Calculated properties

AM05 predicts that lonsdaleite Ge (biaxial ε∥ = +1.2%, (112̄0) plane) has a min. optical phonon freq. at Γ (imag. as negative) of 54.57 cm^-1.